DFT results

| Compound | Symmetry | Theory | Remark | Mixing enthalpy with respect to C2/m Y₅Si₂O₁₂ and C2/m La₅Si₂O₁₂ [meV atom⁻¹] |
|---|---|---|---|---|
| LaO₁₂Si₂Y₄ | C2/m | WC | doubtful: it includes the strain energy of another functional's geometry | -5.057 |
| La₃O₁₂Si₂Y₂ | C2/m | DFT (PBEsol) | doubtful: the cell and its end members may not have kept one structure | -0.034 |